First-principles data

compound	space group	system	functional	result
MoSi2-type Hf2Cu	I4/mmm	neutral Cu vacancy, 27-atom cell, Cu-rich	SevenNet-0 (machine-learned potential)	defect formation enthalpy ΔHf 1.19 eV
SiGe	P-6m2, #187	-	GFN1-xTB (tight binding)	calculated energy gap between occupied and unoccupied states 0.138 eV
(100)-oriented SnCO4 surface	I-4, #82	4.8 Å thin film	PBE+D3	E_vac − E_VBM 7.81 eV
Cu4InAu3Sn4	P4mm	-	PBE+D3(BJ)	average DOS within approximately ±0.4 eV of the Fermi level 0.337 states/eV per atom